DFT results

| crystal | symmetry | system | method | remark | result |
|---|---|---|---|---|---|
| OH-functionalized Si(111) surface with one group bonded to each top-layer Si | - | band of the O-H stretch of OH bonded to Si (5 modes per cell) at the reacting site before the step O-H* + MoO2Cl2 → O-MoO2Cl* + HCl, cell area 1.2 nm² | DFT (PBEsol) | an idealized termination | harmonic vibrational frequency (intensity-weighted average) 3664 cm-1 |
| uncovered (0001) face of ruthenium | - | band of the in-plane vibration of H bonded to three Ru (the lower in wavenumber of 2 such; one mode per cell) at the reacting site after the step OMe* → H2C=O* + H* (earlier: OMe is adsorbed alone), cell area 1.0 nm² | DFT (PBEsol) | such values missed their lab check in r2SCAN+rVV10; the product may have lower forms | wave number (harmonic) 784 cm-1 |
| amorphous SiO2 surface model (OH coverage = 4.1 nm⁻²) | - | band of the symmetric C-H stretch of CH3 bonded to N (one mode per cell) at the reacting site after the step (O)2Hf(NEtMe)2* + H2O → (O)2Hf(NEtMe)(OH)* + HNEtMe (earlier: Hf(NEtMe)4 binds at O-H and loses NEtMe as HNEtMe, then the grafted group loses NEtMe as HNEtMe to another O-H), cell area 1.5 nm² | DFT (PBEsol) | such values missed their lab check in r2SCAN+rVV10; one small patch, and a learned potential made the glass; the product may have lower forms | wave number (harmonic) 2893 cm-1 |
| hydroxylated monoclinic HfO2(-111), with 2.3 terminal OH and 2.3 bridging OH per nm² | - | band of the antisymmetric Ru-C stretch of CH bonded to two C and Ru (one mode per cell) at the reacting site after the step O-H* + Ru(EtCp)(dmpd) → O-Ru(EtCp)* + Hdmpd (dmpd = 2,4-dimethylpentadienyl), 1.3 nm² cell | rev-vdW-DF2 | such values missed their lab check in r2SCAN+rVV10; the product may have lower forms | wave number (harmonic) 463 cm-1 |
| quartz-type germanium oxide | - | V_O–P_Ge complex, charge -1, C1 symmetry, local vibrational mode: the 2nd highest of 7, mainly a stretch of O-P | HSE06 at r2SCAN's lattice | its lab check passed, but had no case like this | wave number within the harmonic approximation 1087 cm-1 |
| bare Mo(110) | - | band of the O-C stretch of CH3 bonded to O (one mode per cell) at the reacting site before the step OMe* + H* → MeOH (earlier: MeOH dissociates at a bond to H), 1.1 nm² cell | DFT (PBEsol) | such values missed their lab check in r2SCAN+rVV10 | wave number (harmonic) 1011 cm-1 |
| β-Si3N4(0001) (NH2: 6.0 nm⁻², NH: 6.0 nm⁻²) | - | band of the umbrella of CH3 bonded to N (2 modes per cell) at the reacting site after the step N-Hf(NH2)(NMe2)2* + NH3 → N-Hf(NH2)2(NMe2)* + HNMe2 (earlier: Hf(NMe2)4 binds at N-H and loses NMe2 as HNMe2, then NH3 replaces the grafted group's NMe2 with NH2, releasing HNMe2), cell area 1.5 nm² | DFT (PBEsol) | such values missed their lab check in r2SCAN+rVV10; another conformer than in r2SCAN+rVV10; the product may have lower forms | harmonic vibrational frequency (intensity-weighted average) 1387 cm-1 |
| wurtzite gallium(III) nitride | - | F_N–Be_Ga complex, charge -1, C1 but nearly Cs symmetry, local vibrational mode: the 2nd highest of 4, in a phonon gap | PBEsol at r2SCAN's lattice | its lab check passed, but had no case like this | wave number within the harmonic approximation 462 cm-1 |
| amorphous InGaZnO4 surface model (OH coverage = 6.9 nm⁻²) | - | band of the rock of CH2 bonded to C and N (mixed with the rock of CH3 bonded to C; the higher in wavenumber of 2 such; one mode per cell) at the reacting site before the step O-SiH2(NEt2)* + H2O → O-SiH2(OH)* + HNEt2 (earlier: SiH2(NEt2)2 binds at O-H and loses NEt2 as HNEt2), cell area 1.2 nm² | r2SCAN+rVV10 | such values missed their lab check in r2SCAN+rVV10; one small patch, and a learned potential made the glass | wave number (harmonic) 1223 cm-1 |
| cubic yttrium(III) oxide | Ia-3 | Si_Y–Hf_Y complex, charge -2, C1 symmetry, local vibrational mode: the only one found about its light atoms, mainly a stretch of O-Si | RPBE at r2SCAN's lattice | its lab check passed, but had no case like this | wave number within the harmonic approximation 654 cm-1 |
| 3C-silicon carbide | - | H_i–P_Si complex, 3C polytype, charge 0, C3v symmetry, local vibrational mode: the highest of 4 found about its light atoms, 2-fold degenerate | HSE06 at r2SCAN's lattice | the defect has a further local mode, which wasn't calculated | wave number within the harmonic approximation 1476 cm-1 |
| bixbyite In2O3 | Ia-3 | F on O's site next to Si on In's site, charge +2, C1 symmetry, local vibrational mode: the highest of 5, mainly a stretch of O-Si | HSE06 at r2SCAN's lattice | its lab check passed, but had no case like this | wave number within the harmonic approximation 810 cm-1 |
| zinc blende indium(III) phosphide | F-43m | S_P–P_In complex, charge +1, C3v symmetry, local vibrational mode: the highest of 6 found about its light atoms, 2-fold degenerate | PBEsol at r2SCAN's lattice | further local modes may be missing | harmonic wavenumber for a supercell of 64 lattice sites with single-k-point sampling 375 cm-1 |
| zinc telluride (ZnTe) | F-43m | H_i–V_Zn complex, charge -1, C3v symmetry, local vibrational mode: the highest of 2, mainly a stretch of Te-H | HSE06 at r2SCAN's lattice | - | harmonic wavenumber for a supercell of 64 lattice sites with single-k-point sampling 2027 cm-1 |
| (2×1)-reconstructed Ge(100) surface with each dimer atom capped by a single H | - | band of the antisymmetric C-H stretch of CH3 bonded to C (2 modes per cell) at the reacting site after the step Ge-H* + Hf(NEtMe)4 → Ge-NEtMe* + HfH(NEtMe)3, cell area 1.3 nm² | r2SCAN+rVV10 | the product may have lower forms | harmonic vibrational frequency (intensity-weighted average) 3100 cm-1; anharmonicity-corrected wavenumber (Morse model) 2971 cm-1; harmonic frequency with H replaced by D 2296 cm-1 |
| uncovered (111) face of iridium | - | gain peak (mostly the C-C stretch of CH3 bonded to C) in the infrared difference spectrum (after less before, reacting groups only, field normal to the surface, 20 cm-1 line width) of the step Pt(MeCp)Me3 → Pt(MeCp)Me2* + Me*, cell area 1.0 nm² | r2SCAN+rVV10 | such values missed their lab check in r2SCAN+rVV10; other bonds also changed, which the equation doesn't show; the product may have lower forms | wave number (harmonic) 1471 cm-1 |